First-principles data

Hf3IrAu2Al3 in P31m, point defect Ir(Al)^{0}, 27-atom supercell; vdW-DF3-opt2; electronic DOS in a window of about ±0.4 eV centered on the Fermi energy 0.609 states/eV per atom
CsTaAs2O8 in C2/m; r2SCAN+rVV10 (remark: doubtful); m_e* 1.00 m_e
KAgSe(100) in P4/nmm, 4.4 Å thick film; TM (remark: doubtful: it includes the strain energy of another functional's geometry); surface formation energy 0.43 J m⁻²
CsRbPdH4 in I-4m2; SevenNet-l3i5 (machine-learned potential); bulk modulus K 11 GPa
ordered Mg0.4Cd0.6S0.4Se0.6 in Cm, point defect Be(Mg) (next to 1 S and 3 Se), substituted fraction x = 1/6; HSE06; calculated largest eigenvalue gap in the neighborhood of the Fermi level 2.136 eV; calculated occupied-unoccupied gap 2.136 eV
ordered MgMo0.25W0.75N2 in Imm2; r2SCAN; D_calc 9.174 g/cm³; mean nearest-neighbour distance 2.128 Å; unit-cell parameter a 2.913 Å; lattice parameter b 21.10 Å; unit-cell edge length c 5.046 Å; average bond length from Mo to its 6 closest atoms 2.130 Å
AgCdInS3 in Cm; HISS; calculated minimum direct energy gap 1.730 eV
Au7Al5 in C2/m, point defect Hg(Al) (12-fold site), substituted fraction x = 1/15; r2SCAN; substitution energy 1.17 eV
Sc6Zn5Si in Cmmm, point defect V(Sc)^{0} (8-fold site), 36-atom supercell; PBEsol; electronic DOS in a window of about ±0.4 eV centered on the Fermi energy 0.772 states/eV per atom
Nb2NiAs in P21/m; BEEF-vdW; electronic DOS in a window of about ±0.2 eV centered on the Fermi energy 0.644 states/eV per atom
MnGa2O4 in I-4, point defect V(Mn)^{0}, 35-atom cell, μ_i = μ_i(pure element); r2SCAN+rVV10; E_form 4.29 eV
ordered ScAs0.25Sb0.75 in Cmmm, point defect Bi(As), substituted fraction x = 1/4; r2SCAN; substitution energy 1.38 eV
Ni3S4 in I41/amd, point defect Mn(Ni) (4-fold site), substituted fraction x = 1/12; PBEsol; electronic DOS in a window of about ±0.4 eV centered on the Fermi energy 0.582 states/eV per atom
Ga2SeS in R3m; rev-vdW-DF2; E_form -0.64 eV atom⁻¹
gamma TiAl, point defect Rh(Ti), substituted fraction x = 1/16; SG4; electronic DOS in a window of about ±0.4 eV centered on the Fermi energy 0.897 states/eV per atom
ordered K0.5Na0.5MgP in P4mm; PBEsol+D3(BJ); calculated largest eigenvalue gap in the neighborhood of the Fermi level 1.449 eV; calculated occupied-unoccupied gap 1.449 eV
TiSnPtSe6 in P312; r2SCAN+rVV10; calculated E_g 0.38 eV
Ag5Al3, (100) thin film, film thickness ca. 9 Å, Miller indices {103} referred to the underlying tetragonal lattice; HSE06; E_vac − E_F 4.30 eV
Ti2TaAl9 in Fmmm, point defect H(i)^{0}, 36-atom cell, μ_i = μ_i(pure element); PET-MAD-S 1.6 (machine-learned potential); E_form 0.37 eV
Zr2AuC in P63/mmc, point defect Si(C), substituted fraction x = 1/8; r2SCAN+rVV10; substitution energy 2.10 eV
La3Cu2Zn(110) in P4/mmm, 7.7 Å thick film; HISS; electronic DOS in a window of about ±0.2 eV centered on the Fermi energy 0.734 states/eV per atom
Ti2Te3 in R-3, P substituting for Te, 1 in 18; PBEsol; electronic DOS in a window of about ±0.4 eV centered on the Fermi energy 0.697 states/eV per atom
ordered Rb0.5K0.5Mg3CdP3 in Fmm2; LDA; m_e* 0.36 m_e
AgBiW2O8 in C2/m; HSE06; unit-cell parameter a 10.28 Å; lattice parameter b 11.21 Å; unit-cell edge length c 7.293 Å; D_calc 8.201 g/cm³; mean nearest-neighbour distance 1.910 Å; β (conventional cell) 128.5 °
Hf2SSe3 in P21/m; rVV10; m_h* (harmonic average over directions) 0.356 m_e; arithmetic mean of the Voigt and Reuss shear moduli 23.15 GPa; isotropic Young's modulus in the Voigt–Reuss–Hill (VRH) scheme 57.20 GPa; Poisson's ratio (Hill) 0.235
HfTa2Al2(100) in P4/mbm, 10.7 Å thick film; HISS; electronic DOS in a window of about ±0.2 eV centered on the Fermi energy 0.523 states/eV per atom
Sc2PdSi2 in P4/mbm; PET-OMAD-S (machine-learned potential); minimum optical phonon frequency ω_min at the Γ point (imaginary modes negative) 85.98 cm-1
spinel MgTi2O4; HSE06; electronic DOS in a window of about ±0.4 eV centered on the Fermi energy 0.339 states/eV per atom
TiNb2Mo3(110) in P4/mmm, 6.7 Å thick film; BEEF-vdW; calculated E_g 0.00 eV
Ba2CuZn in P63/mmc; r2SCAN; unit-cell parameter a 4.534 Å; unit-cell edge length c 17.07 Å; D_calc 4.411 g/cm³; mean nearest-neighbour distance 2.993 Å; shortest interatomic distance 2.618 Å
monoclinic InVO4 in C2/m, Ge substituting for V (site 1 of 2), 1 in 4; TASK; net μ_spin per cell 1 Bohr magnetons; highest spin magnetic moment among all atomic sites 0.391 Bohr magnetons
ZrTa3Ga2(110) in Fmm2, 8.9 Å thick film; HISS; calculated E_g 0.00 eV